Calculated properties

According to PBE0-D3(BJ) on r²SCAN+rVV10 geometries, the reaction Se-Se + HCl → Se-Cl + H-Se of one molecule with one Se-Se bond in a-As2Se3 (representative 2.35 Å Se–Se bond, attacked Se with 1 Se + 1 As neighbours, leaving Se with 1 Se + 1 As at 103° to the bond) (remark: not checked against measurements; a learned potential made the glass) has an energy of the molecule beside the bond before it reacts (relative to the free gas and the empty glass) of -0.21 eV.
At the PBEsol ΔSCF on HSE06 geometries level, a C atom (bonded to 3 Si at 1.87 to 2.00 Å and 1 P at 1.90 Å; bonded to the added P; 1.3 Å into the 4H-SiC from the interface at the Si face (0001) of 4H-SiC) at a Si dangling bond (backed by three C) with P in place of the Si (charge 0; 0.5 Å into the 4H-SiC from the interface at the Si face (0001) of 4H-SiC) in a stack of 4H-SiC/SiO2 heterostructure formed on the polar faces (model no. 3) (remark: atoms' shifts narrowly missed their lab check; one small model of the interface) shows a core-level C 1s binding-energy shift (relative to the mean line inside the 4H-SiC without the defect) of 0.45 eV, an initial-state part of the C 1s shift (relative to the mean line inside the 4H-SiC without the defect) of 0.58 eV and a final-state (screening) part of the C 1s shift (relative to the mean line inside the 4H-SiC without the defect) of -0.13 eV.
At the rev-vdW-DF2//r²SCAN+rVV10 level, the reaction 1/2 S2(g) → S(surface) on initially unpassivated aluminum (100) surface with sulfur adsorbed to an areal density of 0.8 atoms/nm² (1.27 nm² surface cell) (remark: r2SCAN+rVV10 missed its lab check) shows a mean reaction energy (from zero up to this coverage) of -2.47 eV.
According to r²SCAN ΔSCF on r²SCAN+rVV10 geometries, an F atom (bonded to 3 Mo of the surface; one of 3 alike) of reacted ClF3 (split into Cl (on Mo) and 3 × F (on Mo)) on clean Mo(110) (coverage 0.89 × 10¹⁴ cm⁻²) (remark: not checked against measurements; other products may be lower) has a core-level F 1s binding-energy shift (relative to F bonded to Cl in gaseous ClF3, a mean over 3 such atoms, after adding the adsorbate-free surface's work function) of -3.89 eV, an initial-state part of the F 1s shift (relative to F bonded to Cl in gaseous ClF3, a mean over 3 such atoms, after adding the adsorbate-free surface's work function) of -0.68 eV and a final-state (screening) part of the F 1s shift (relative to F bonded to Cl in gaseous ClF3, a mean over 3 such atoms, after adding the adsorbate-free surface's work function) of -3.21 eV.
According to TASK on r²SCAN+rVV10 geometries, a polar Pca2_1 ZrO2(111) slab between the (0001) faces of two ruthenium electrodes shorted together (6 cation planes thick, hcp Ru strained to fit the film, abrupt single-domain model, polarization counted from cubic fluorite, with 1/2 O removed and 1/2 N added for each outermost cation at its top interface) (remark: not checked against measurements; such voltages were far off in lab checks, mostly with the wrong sign) has a built-in voltage (top electron barrier minus bottom, at zero displacement field) of -0.26 V.
At the PBEsol on HSE06 geometries level, an interstitial Ir atom in corundum (Al2O3) (charge 0, spin 1/2, about C1 symmetry, nucleus: O with 3 Al at 1.81 to 1.98 Å and 1 Ir at 2.05 Å, 2.05 Å from the atom with the most spin) (remark: this charge is never the stable one) shows an isotropic ¹⁷O hyperfine coupling a of -24.8 MHz, an axial ¹⁷O hyperfine coupling b (A∥ = a + 2b) of -10.8 MHz, a quadrupole coupling eQVzz/h of ¹⁷O of 2.75 MHz and a net spin on the atom (in its Voronoi cell) of 0.072 electrons.
According to r²SCAN+rVV10, initially bare cubic TaN(100), after replacing 2.6 N per nm² by 2 O each (0.77 nm² surface cell) (remark: a rebuilt layer, which a real surface needn't reach; r2SCAN+rVV10's magnetism here may be an artefact; the starting surface has a lower form) has a number of broken back bonds in the cell of 17.
At the ωB97M-V//ωB97X-D3(BJ) level, the gas-phase dissociative electron attachment e⁻ + Hf(CF3)(NMe2)3 → Hf(CF3)(NMe2)2⁻ + NMe2 (remark: not checked against measurements) shows a thermochemical threshold energy at 0 K of 3.86 eV.
At the PBEsol on HSE06 geometries level, Al on Hf's site next to F on O's site in HfZrO4 (space group Pc) (polar orthorhombic phase, Hf and Zr in alternate (001) planes, charge -1, spin 1/2, on the O site with 2 Hf and 1 Zr at a mean 2.11 Å, about C1 symmetry, nucleus: F with 1 Al at 1.93 Å, 1 Hf at 2.40 Å and 1 Zr at 2.56 Å, part of the defect, 2.56 Å from the atom with the most spin) (remark: in a test radical the isotropic part was over 25% off the all-electron value) shows an isotropic ¹⁹F hyperfine coupling a of 34.2 MHz and an axial ¹⁹F hyperfine coupling b (A∥ = a + 2b) of 2.90 MHz.
At the binary-encounter-Bethe (BEB) theory on G0W0 levels//ωB97X-D3(BJ) level, gaseous GeH3(CF3) (name: (trifluoromethyl)germane) (remark: not checked against measurements) shows an electron energy at the peak of the ionization cross section of 92 eV.
According to r²SCAN+rVV10//rev-vdW-DF2, the step Rh(acac)(CO)2* → Rh(CH3C(O)CHC(CH2)O)(CO)2* + H* on the (211) surface of rhodium precovered with 7.9 O atoms per square nanometre (1.78 nm² cell, acac: acetylacetonate) (remark: the same calculation in rev-vdW-DF2 missed its lab check on clean surfaces' barriers; the layer rearranges into a higher form than its reference, and a lower one may exist; the slab's lower magnetic state isn't used; it binds differently on the clean surface) has an energy of the transition state less that on the clean surface, both relative to the gas of 3.18 eV.
At the rev-vdW-DF2 level, Co_Mo with adjacent adsorbed H in monolayer 2H-MoS2 without substrate shows a most stable charge with Fermi level in mid gap of 0.00 e.
At the HSE level, a pair made of a Ga interstitial and Mg incorporated on the Ga sublattice in β-Ga2O3 (charge +1, spin 1/2, on the Ga site with 6 O at a mean 2.00 Å, about C1 symmetry, nucleus: O with 4 Ga at 1.91 to 2.19 Å, 2.92 Å from the atom with the most spin) (remark: this charge is never the stable one) shows a principal ¹⁷O hyperfine value (smallest in size) of -68.3 MHz, a principal ¹⁷O hyperfine value (middle in size) of -68.3 MHz, a principal ¹⁷O hyperfine value (largest in size) of -97.2 MHz and a core-polarization part of the isotropic ¹⁷O hyperfine coupling of 6.76 MHz.
At the rev-vdW-DF2 level, MgCp2 adsorbed on bare TiN(100) (not dissociated, surface concentration 0.86E14 cm-2) (remark: partly dissociated, with a bond stretched by over 18%) shows a shortest bond from adsorbate Mg to surface N of 2.09 Å.
According to PBEsol on HSE06 geometries, Mg on Ti's site next to a vacancy of O in rutile TiO2 (space group P42/mnm) (charge +1, spin 1/2, about C1 symmetry, nucleus: Ti with 6 O at 1.86 to 2.04 Å, 4.51 Å from the atom with the most spin) (remark: this charge is never the stable one) has an isotropic ⁴⁷Ti hyperfine coupling a of -0.18 MHz, an axial ⁴⁷Ti hyperfine coupling b (A∥ = a + 2b) of -0.10 MHz, a quadrupole coupling eQVzz/h of ⁴⁷Ti of -20.5 MHz and a net spin on the atom (in its Voronoi cell) of 0.000 electrons.
According to HSE06 (relaxed in HSE06), an O vacancy holding one H in amorphous Sn-Zn oxide (Sn:Zn = 1:2) (Fermi level at the conduction band minimum, against ½O2 and ½H2) (remark: a learned potential made the glass; not checked against measurements; some of its traps are shallow in r2SCAN, and may ionise in a larger cell) has a standard deviation over sites of the formation energy (charge -1) of 0.54 eV.